Calculations on the protonolysis reaction GaF3(g) + N2H4(g) → Ga(NH2NH)F2(g) + HF(g) with collision-limit rate theory on CCSD(T)//ωB97X-D3(BJ) (remark: the same calculation in ωB97M-V missed its lab check on rates; no saddle was found, and the real rate may be far lower; the pair may be trapped as a complex) yield a decadic logarithm of an upper limit on the reaction rate constant in cm³ per molecule per second at 100 °C in the high-pressure limit of -13.2, a decadic logarithm of an upper limit on the reaction rate constant in cm³ per molecule per second at 200 °C in the high-pressure limit of -12.3, a decadic logarithm of an upper limit on the reaction rate constant in cm³ per molecule per second at 300 °C in the high-pressure limit of -11.8 and a decadic logarithm of an upper limit on the reaction rate constant in cm³ per molecule per second at 400 °C in the high-pressure limit of -11.4.
With collision-limit rate theory on r2SCAN-D4//ωB97X-D3(BJ), we obtain for the homogeneous gas reaction in which Al(CH3)2Cl and AlH3 swap ligands to yield AlH(CH3)2 and AlH2Cl (remark: not checked against measurements; no saddle was found, and the real rate may be far lower; the pair may be trapped as a complex) a decadic logarithm of an upper limit on the reaction rate constant in cm³ per molecule per second at 100 °C in the high-pressure limit of -10.0, a decadic logarithm of an upper limit on the reaction rate constant in cm³ per molecule per second at 200 °C in the high-pressure limit of -9.8, a decadic logarithm of an upper limit on the reaction rate constant in cm³ per molecule per second at 300 °C in the high-pressure limit of -9.6 and a decadic logarithm of an upper limit on the reaction rate constant in cm³ per molecule per second at 400 °C in the high-pressure limit of -9.5.
With collision-limit rate theory on ωB97M-V//ωB97X-D3(BJ), we obtain for the homogeneous gas reaction in which TaBr5 and Al(CH3)2Cl swap ligands to yield TaBr4Cl and Al(CH3)2Br (remark: not checked against measurements; no saddle was found, and the real rate may be far lower) a decadic logarithm of an upper limit on the reaction rate constant in cm³ per molecule per second at 100 °C in the high-pressure limit of -9.7, a decadic logarithm of an upper limit on the reaction rate constant in cm³ per molecule per second at 200 °C in the high-pressure limit of -9.6, a decadic logarithm of an upper limit on the reaction rate constant in cm³ per molecule per second at 300 °C in the high-pressure limit of -9.6 and a decadic logarithm of an upper limit on the reaction rate constant in cm³ per molecule per second at 400 °C in the high-pressure limit of -9.6.
Calculations on the homogeneous gas reaction Nb(CH3)3Cl2 + SiH2 → Nb(SiH2CH3)(CH3)2Cl2 (bond insertion) with collision theory for hard spheres 5 Å across (remark: not checked against measurements; no saddle was found, and the real rate may be far lower; may be far slower at low pressure; a second search found a slower path, over a saddle) yield a decadic logarithm of an upper limit on the reaction rate constant in cm³ per molecule per second at 100 °C in the high-pressure limit of -9.4, a decadic logarithm of an upper limit on the reaction rate constant in cm³ per molecule per second at 200 °C in the high-pressure limit of -9.3, a decadic logarithm of an upper limit on the reaction rate constant in cm³ per molecule per second at 300 °C in the high-pressure limit of -9.3 and a decadic logarithm of an upper limit on the reaction rate constant in cm³ per molecule per second at 400 °C in the high-pressure limit of -9.2.
Calculations on the protolysis reaction AlCl3(g) + CH3CH(CH3)OH(g) → Al(CH3CH(CH3)O)Cl2(g) + HCl(g) with collision-limit rate theory on CCSD(T)//ωB97X-D3(BJ) (remark: the same calculation in ωB97M-V missed its lab check on rates; no saddle was found, and the real rate may be far lower; the pair may be trapped as a complex) yield a decadic logarithm of an upper limit on the reaction rate constant in cm³ per molecule per second at 100 °C in the high-pressure limit of -12.4, a decadic logarithm of an upper limit on the reaction rate constant in cm³ per molecule per second at 200 °C in the high-pressure limit of -12.1, a decadic logarithm of an upper limit on the reaction rate constant in cm³ per molecule per second at 300 °C in the high-pressure limit of -11.9 and a decadic logarithm of an upper limit on the reaction rate constant in cm³ per molecule per second at 400 °C in the high-pressure limit of -11.7.
Calculations on the homogeneous gas reaction in which ScBr3 and AlH(CH3)2 swap ligands to yield ScHBr2 and Al(CH3)2Br with collision-limit rate theory on r2SCAN-D4//ωB97X-D3(BJ) (remark: not checked against measurements; no saddle was found, and the real rate may be far lower; the pair may be trapped as a complex) yield a decadic logarithm of an upper limit on the reaction rate constant in cm³ per molecule per second at 100 °C in the high-pressure limit of -16.6, a decadic logarithm of an upper limit on the reaction rate constant in cm³ per molecule per second at 200 °C in the high-pressure limit of -14.8, a decadic logarithm of an upper limit on the reaction rate constant in cm³ per molecule per second at 300 °C in the high-pressure limit of -13.7 and a decadic logarithm of an upper limit on the reaction rate constant in cm³ per molecule per second at 400 °C in the high-pressure limit of -12.8.
Calculations on the gas-phase protolysis Ni(tmeda)Cl2 + CH3OH → Ni(tmeda)(CH3O)Cl + HCl (tmeda: tetramethylethylenediamine) with collision-limit rate theory on PW6B95-D3(BJ)//ωB97X-D3(BJ) (remark: the same calculation in ωB97M-V missed its lab check on rates; no saddle was found, and the real rate may be far lower) yield a decadic logarithm of an upper limit on the reaction rate constant in cm³ per molecule per second at 100 °C in the high-pressure limit of -24.5, a decadic logarithm of an upper limit on the reaction rate constant in cm³ per molecule per second at 200 °C in the high-pressure limit of -21.5, a decadic logarithm of an upper limit on the reaction rate constant in cm³ per molecule per second at 300 °C in the high-pressure limit of -19.5 and a decadic logarithm of an upper limit on the reaction rate constant in cm³ per molecule per second at 400 °C in the high-pressure limit of -18.0.
Calculations on the protonolysis reaction IrCl(CO)3(g) + CH3OH(g) → Ir(CH3O)(CO)3(g) + HCl(g) with collision-limit rate theory on CCSD(T)//ωB97X-D3(BJ) (remark: the same calculation in ωB97M-V missed its lab check on rates; no saddle was found, and the real rate may be far lower) yield a decadic logarithm of an upper limit on the reaction rate constant in cm³ per molecule per second at 100 °C in the high-pressure limit of -22.3, a decadic logarithm of an upper limit on the reaction rate constant in cm³ per molecule per second at 200 °C in the high-pressure limit of -19.7, a decadic logarithm of an upper limit on the reaction rate constant in cm³ per molecule per second at 300 °C in the high-pressure limit of -18.0 and a decadic logarithm of an upper limit on the reaction rate constant in cm³ per molecule per second at 400 °C in the high-pressure limit of -16.7.